Calculated properties

Q: What does harmonic transition-state theory on optB88-vdW//rev-vdW-DF2 give for the MoSi2(110) surface step SiBr2I(a) → SiBr2(a) + I(a) (tetragonal phase, Mo/Si-terminated) (remark: the same calculation in rev-vdW-DF2 missed its lab check on barriers; further bonds break past the saddle)?
A: The log10 kf(200 °C) in s⁻¹ is 11.0, the log10 kf(300 °C) in s⁻¹ is 11.2, the log10 kf(400 °C) in s⁻¹ is 11.4 and the lg(k_rev/s⁻¹) at 300 °C, site-normalised, unit coverages is 8.1.

Task: estimate the DFT (r2SCAN) result for a Zn atom (bonded to 5 O; 3.45 Å from the defect) at interstitial H (charge -1; as H on metal; nearest metals Ga at 1.7 Å, Ga at 1.9 Å, Ga at 2.8 Å, Ga at 2.9 Å and In at 3.3 Å) in amorphous 3:2:1 indium-gallium-zinc oxide (remark: such values missed their lab check; a learned potential made the glass; usually not the lowest form at this charge; the sign means little, as η is near 1).
Answer: ⁶⁷Zn quadrupole coupling C_Q (eQV_zz/h) -11.4 MHz and asymmetry parameter η of the electric field gradient tensor 0.97

Q: What does DFT (r2SCAN) give for nitrogen vacancy near the Al2O3/GaN(0001) interface (d = 4.1 Å into GaN, interface 1: Ga-polar GaN(0001)/Al2O3) (remark: one site in one model; the same calculation in HSE06 missed its lab check)?
A: The thermodynamic charge transition level ε(+1/0) referenced to the GaN valence band maximum is 2.29 eV.

Task: estimate the r2SCAN molecular dynamics result for one impact of a neutral 25 eV Ar atom on uncovered Cu(100) substrate (impacting along the normal, in-plane distances 0.95 Å and 1.75 Å from two uppermost Cu atoms, at 0 K) (remark: one trajectory, not a mean).
Answer: largest depth attained by Ar along the inward normal from the uppermost host atom (negative above it) -0.47 Å, distance of closest approach between the projectile and any Cu atom 1.50 Å and largest kinetic energy acquired by a recoiling Cu atom of the target 9.19 eV

Task: estimate the HSE06 ΔSCF result for an O atom (bonded to 1 Al at 1.99 Å and 3 Ga at 2.02 to 2.06 Å; 2.6 Å from the defect's centre; 1.2 Å into the β-Ga2O3 from the interface) at an O vacancy (charge 0; 3.1 Å into the β-Ga2O3 from the interface) in a stack of amorphous Al2O3 film on a β-Ga2O3(-201) substrate (remark: atoms' shifts narrowly missed their lab check; one small model of the interface; the glass has partly ordered).
Answer: O 1s binding-energy shift (ΔEB) with respect to the average line in the β-Ga2O3 without the defect -0.04 eV

Q: What does binary-encounter-Bethe (BEB) theory on G0W0 levels//ωB97X-D3(BJ) give for gaseous ZnMe(GeH3) (name: (germyl)(methyl)zinc) (remark: not checked against measurements)?
A: The total EI cross section (70 eV) is 11.4 Å², the total EI cross section (100 eV) is 10.9 Å², the total EI cross section (200 eV) is 8.72 Å², the total EI cross section (500 eV) is 5.34 Å² and the total EI cross section (1000 eV) is 3.34 Å².

Task: estimate the DFT (r2SCAN) result for a free-standing 0.7 nm thick (110) film of Nb (Im-3m, No. 229) (3 atomic layers thick, top surface covered by an ordered oxygen overlayer at 6.4 atoms nm⁻², T = 300 K, current ∥ [001]) (remark: not checked against measurements).
Answer: ballistic conductance per unit width at E − EF = -0.2 eV 10.9 G₀/nm, ballistic conductance per unit width at E − EF = -0.1 eV 11.6 G₀/nm, ballistic conductance per unit width at E − EF = +0.1 eV 10.6 G₀/nm and ballistic conductance per unit width at E − EF = +0.2 eV 10.5 G₀/nm

Q: What does rev-vdW-DF2 give for CH4(ads) on (Al,Sc)-terminated Al3Sc(111) with CH3(ads) already present at 8.6 nm⁻² (slab cell with a surface area of 1.16 nm²)?
A: The C–H bond length in the adsorbate is 1.10 Å.

Task: estimate the r2SCAN ΔSCF on r2SCAN+rVV10 geometries result for a surface Al atom (bonded to 3 N and F; 1.8 Å below the adsorbate-free surface's top heavy atom) beside intact adsorbed H2O on F-covered AlN(0001) (3 F per 4 topmost Al) (1.00 nm⁻² coverage) (remark: its lab check passed, but had no case like this; the slab has an unscreened polarization field; the slab's own field lowers the top's lines by roughly 0.55 eV against the substrate's; its calibration, in a metal, may not carry over; a bond of the surface opens).
Answer: EB(Al 2p3/2) (adsorbate-free surface E_vac = 0, calibrated to one experimental line) 81.04 eV

Q: What does RPBE//r2SCAN+rVV10 give for the reaction Y* + 3 F* + 2 SiH4(g) → Y vacancy + YH2F(g) + 2 SiH3F(g) at a top Y atom (originally bonded to 3 O and 3 F) on surface-fluorinated bixbyite Y2O3(111) (F coverage: 3.1 atoms/nm²) (1.94 nm² slab cell) (remark: r2SCAN+rVV10 missed its lab check on which materials etch)?
A: The ΔE_rxn per atom removed (overall reaction) is 8.80 eV.

Task: estimate the LAK with a full core hole on r2SCAN geometries result for an O atom (neighbours Ga at 1.94 Å (which has 4 O), Zn at 2.06 Å (4 O), In at 2.20 Å (5 O), In at 2.40 Å (5 O); 2.63 Å from the defect) at an O vacancy (charge +2; the missing O was bonded to 3 In; nearest metals In at 2.2 Å, In at 2.5 Å, In at 3.1 Å, Ga at 3.5 Å and In at 3.5 Å) in amorphous 3:1:1 indium-gallium-zinc oxide (spectral broadening 1 eV, measured ZnO peak used as the energy calibration standard) (remark: such values missed their lab check; a learned potential made the glass).
Answer: oxygen K-edge XAS onset (0.25 Mb cross-section threshold) 531.36 eV, center of mass of the O K-edge XAS spectrum between 528 and 548 eV 538.24 eV, oxygen K-edge absorption peak energy (1st of 3 peaks) 534.1 eV, O K-edge absorption peak energy (2nd of 3 peaks) 538.4 eV and energy position of peak 3 of 3 in the O K-edge absorption spectrum 541.6 eV

Q: What does r2SCAN+rVV10 give for Zr(NMe2)4 adsorbed on β-Si3N4(0001) with 6.0 OH and 6.0 NH per nm² (molecularly adsorbed at 0.67 per nm²) (remark: the surface is metastable, as it has a lower form; at best metastable, as a reacted form is lower in r2SCAN+rVV10)?
A: The shortest hydrogen bond donated by surface O-H groups, H···N distance is 1.72 Å, the maximum change in Zr–N bond length upon adsorption is -0.036 Å and the maximum change in C–N bond length upon adsorption is 0.019 Å.

Q: What does r2SCAN+rVV10 give for monolayer Al2O3 in the α-In2Se3 structure (concerted switching at fixed lattice vectors, initial configuration with the CN = 4 metal below and the CN = 6 metal above, s the path length through all atomic coordinates) (remark: not checked against measurements)?
A: The energy along the path relative to s = 0, at s = 1.89 Å is 22.9 meV per 5-atom cell.

Q: What does a mean-field microkinetic model on RPBE//rev-vdW-DF2 (worse than guessing on published processes) give for CoSi2-on-CoSi2(110) thermal ALD (Co/Si-terminated starting surface, Co(CO)3(NO) pulse, then SiCl4 pulse, then H2 pulse) (doses: 10 Pa for 2 s then 100 Pa for 10 s then 100 Pa for 10 s, with 5 s purges) (remark: this model missed its lab check; the model has no sink for the precursor's carbon, so any that stays limits growth; saturation is unsure, as dense layers rebuild the surface; no growth of CoSi2, with solid Si3N4 favoured; that may be false, as this functional puts deposition too far uphill)?
A: The net Co GPC at 100 °C is 0.00 atoms/nm², the net Si GPC at 100 °C is 0.00 atoms/nm², the net Co GPC at 200 °C is 0.00 atoms/nm², the net Si GPC at 200 °C is 0.00 atoms/nm², the net Co GPC at 300 °C is 0.083 atoms/nm² and the net Si GPC at 300 °C is 0.00 atoms/nm².

Q: What does PBEsol on r2SCAN geometries give for dissolved Fe in Pd2Si (P-62m, No. 189) (chemical potentials bounded by the elemental phases or spontaneous vacancy formation, competing compounds not considered) (remark: not checked against measurements; this route is in doubt)?
A: The equilibrium interstitial diffusion activation energy Q in the Pd-rich limit, measured from its lowest-energy site is 3.18 eV and the equilibrium interstitial diffusion activation energy Q in the Si-rich limit, measured from its lowest-energy site is 3.11 eV.

Q: What does r2SCAN molecular dynamics give for the recoil ejection of TiO from the surface of O-modified TiN(100) (N → 2 O, 11.2 per nm²), initially bare (outward-normal kick to the whole TiO group incl. shared ligands, 4 Ti-O and 2 O-Ti bonds to the surface, Ti 0.44 Å below the highest atom, 0.71 nm² cell, 0 K, single trajectory at 11.08 eV recoil)?
A: The atomic-sphere magnetic moment of the TiO group at t = 9.19 fs is 0.71 Bohr magnetons, the atomic-sphere magnetic moment of the TiO group at t = 19.46 fs is 0.80 Bohr magnetons, the atomic-sphere magnetic moment of the TiO group at t = 30.88 fs is 0.88 Bohr magnetons, the atomic-sphere magnetic moment of the TiO group at t = 44.63 fs is 0.92 Bohr magnetons, the atomic-sphere magnetic moment of the TiO group at t = 61.09 fs is 1.06 Bohr magnetons and the atomic-sphere magnetic moment of the TiO group at t = 83.55 fs is 1.08 Bohr magnetons.

Q: What does r2SCAN on r2SCAN+rVV10 geometries give for one Kr atom in vitreous SnO2 (lowest-energy site in one cell, centered 1.43 Å from the nearest atom of the pristine glass, shortest contact Kr–O 2.61 Å) (remark: not checked against measurements; a learned potential made the glass; bonds of the glass change)?
A: The binding energy of the dissolved species in the host (free gas as zero, negative if bound) is 2.81 eV.

Task: estimate the DD-PBE0 result for a-InGaZnO (In:Ga:Zn = 4:1:1) with one O atom replaced by F (original O-site coordination: 1 Zn + 3 In at 2.02, 2.16, 2.16 and 2.39 Å, respectively) (remark: a learned potential made the glass; not checked against measurements; one site in one model).
Answer: Fermi level, counted upwards from the conduction band minimum, at which the ion takes two electrons and parts into a neutral O vacancy and a distant ion (charge +1) 0.52 eV

Q: What does HISS give for oxygen vacancy near the SiO2/Si(110) interface (depth 2.4 Å from interface 1 into amorphous SiO2, site bonded to 2 Si, EF at VBM(Si), relative to gas-phase O2 molecules) (remark: one site in one model; not checked against measurements)?
A: The formation energy (q = +1) is 8.05 eV and the formation energy (q = 0) is 5.96 eV.

Q: What does PBEsol on HSE06 geometries give for Lu on Hf's site next to Si on Hf's site in monoclinic HfO2 (P21/c) (charge 0, spin 1/2, about C1 symmetry, nucleus: O with 3 Hf at 2.11 to 2.16 Å and 1 O at 2.12 Å, with the most spin) (remark: a lower, rearranged state exists)?
A: The ¹⁷O hyperfine coupling (Axx + Ayy + Azz)/3 is -52.5 MHz, the anisotropic part b of the ¹⁷O hyperfine interaction (A∥ = a_iso + 2b) is -70.3 MHz, the nuclear quadrupole coupling constant of ¹⁷O is -5.75 MHz and the N↑ − N↓ in the atom's Voronoi cell is 0.442 electrons.

Task: estimate the r2SCAN with HSE06 band edges + a polaron self-interaction correction result for a K(Hf) center in ordered Hf0.5Zr0.5O2 (P-1, No. 2) (alloy with ordered site occupancies, growth conditions best suited to forming the defect, μ_K − μ_K(elemental) = -2.19 eV, μ_Hf − μ_Hf(elemental) = -9.21 eV) (remark: not checked against measurements).
Answer: energy of formation for net charge -2 with the electron chemical potential at the VBM 8.54 eV

Task: estimate the hybrid DFT (HSE06) result for the (Si(Ge)–H(i)) defect complex in diamond-cubic Ge (Fd-3m, No. 227) (at the measured lattice, charge 0, spin 1/2, about C3v symmetry, nucleus: Ge with 4 Ge at 2.44 to 2.45 Å, 8.41 Å from the atom with the most spin, mean of 3 alike) (remark: this charge is never the stable one; probably depends on the cell's size; the isotropic part lacks core polarization).
Answer: ⁷³Ge A-tensor principal component with the smallest absolute value -15.2 MHz, germanium-73 hyperfine tensor eigenvalue with the middle absolute value -15.3 MHz and ⁷³Ge principal hyperfine coupling constant (largest in magnitude) -16.4 MHz

Q: What does HSE06 (relaxed in HSE06) give for H interstitial in amorphous In-Al-O (In:Al = 2:1) (EF at the CBM, referenced to ½H2) (remark: a learned potential made the glass; not checked against measurements; some of its traps are shallow in r2SCAN, and may ionise in a larger cell)?
A: The formation energy spread (1σ) over sites at charge -1 is 0.41 eV.

Q: What does PBE0-D3(BJ) on r2SCAN+rVV10 geometries give for the reaction Ti-O + CH3OH → Ti-OCH3 + H-O of one molecule with one Ti-O bond in amorphous TiO2 (lowest found in a search over such bonds) (remark: the same calculation in r2SCAN+rVV10 missed its lab check on reaction energies; a learned potential made the glass; the search is unsure in glasses with a metal; the attacked bond doesn't fully break; includes a lasting rearrangement of the glass)?
A: The E(product) − E(empty glass) − E(free molecule) is -0.12 eV.

Q: What does rev-vdW-DF2 give for an ordered monolayer of the phosphonic acid C11H25O3P (R-PO(OH)2 → RPO3H* + ½ H2, R = undecyl) on Ir(111) (clean surface) (4.49 × 10¹⁴ molecules/cm², 2 per cell) (remark: not checked against measurements; a thicker slab probably binds a little more strongly)?
A: The monolayer formation energy per molecule from the uncoated substrate and the vapor (negative values favorable) is -2.13 eV and the ΔE_rxn per unit area (vs uncoated surface + gas, negative if exothermic) is -9.6 eV/nm².

Q: What does HSE06 on r2SCAN geometries give for an O atom (of a hydroxyl; neighbours Ga at 1.90 Å (which has 3 O), Ga at 1.94 Å (5 O); H at 0.973 Å; 0.97 Å from the defect) at interstitial H (charge -1; as a hydroxyl; nearest metals Ga at 2.5 Å, Ga at 2.6 Å, In at 2.8 Å, In at 3.0 Å and In at 3.1 Å) in amorphous indium-gallium oxide (1:2 In:Ga) (remark: such values missed their lab check; a learned potential made the glass; metals trap two of the electrons, and in HSE06 such forms are almost never as stable as charge +1; includes a lasting rearrangement of the glass; the sign means little, as η is near 1)?
A: The C_Q (e²qQ/h) of ¹⁷O is 7.10 MHz and the asymmetry parameter η of the electric field gradient tensor is 0.94.

Q: What does rev-vdW-DF2 give for the band of the bend of OH bonded to Si (mixed with the motion of the slab's own bonds; the higher in wavenumber of 2 such; one mode per cell) at the reacting site before the step O-H* + Si(nPr)Cl3 → O-Si(nPr)Cl2* + HCl on amorphous SiO2 with 4.1 OH/nm² (1.5 nm² per periodic cell) (remark: not checked against measurements; one small patch, and a learned potential made the glass; less sure, as it couples to atoms that were held)?
A: The infrared intensity I⊥ (per cell, field perpendicular to the surface plane) is 87 km/mol.

Q: What does HSE06 (partly with r2SCAN force constants) + T-matrix and Boltzmann transport give for a Cu(C) center in 3C-SiC (neutral charge state, spin moment 3 μB, defect density 1×10²⁰ cm⁻³) (remark: the same calculation in r2SCAN missed its lab check; leaves out scattering by the defect's spin or reorientation; may not be converged in the phonon mesh; from a small supercell, whose images affect the defect strongly)?
A: The κ_lat(200 K) is 289 W/mK, the κ_lat(400 K) is 172 W/mK and the κ_lat(600 K) is 126 W/mK.

Q: What does RPBE//rev-vdW-DF2 give for AlClI3 on Al-terminated Ni2Al3(10-11) (remark: the same calculation in rev-vdW-DF2 missed its lab check; an adsorbate has partly split; some starts fell apart, so it may be short-lived)?
A: The formation energy w.r.t. Al(s) + HCl(g) + HI(g) + H2(g) is -5.59 eV.

Task: estimate the RPBE on rescaled PBEsol geometries result for the solute W on the (111) surface of Rh (Fm-3m, No. 225) (W adsorbed at a threefold hcp site on the terrace, one every 8.0 Å along the step direction, unreconstructed (332) vicinal with 12.3 Å wide terraces and close-packed type-B steps (triangular microfacets)).
Answer: W site moment, m(W) 0.0 Bohr magnetons

Task: estimate the r2SCAN+rVV10 result for an O atom (bonded to H and C, and to Cu of the surface; donating an H bond to O) of intact adsorbed MeOH on bare Cu2O(111) (coverage 0.81 per nm²) (remark: another termination may be more stable; the surface is metastable, as it has a lower form; includes a rearrangement of the slab).
Answer: d(O–H) 0.99 Å, d(O–C) 1.45 Å, adsorbate–surface O–Cu bond length 1.92 Å, H···A contact length of the donated hydrogen bond (A = O) 1.89 Å and height z (z = 0 at the top heavy atom of the adsorbate-free surface) 1.2 Å

Task: estimate the r2SCAN+rVV10//rev-vdW-DF2 result for I-precovered Mo(321) (5.4 I per nm²) with adsorbed HCO (slab cell with a surface area of 1.11 nm²) (remark: the same calculation in rev-vdW-DF2 missed its lab check on clean surfaces).
Answer: E_f [CH4(g)/H2O(g)/H2(g) reference] 1.12 eV and change in adsorption energy relative to the clean surface (positive = weaker binding) 0.90 eV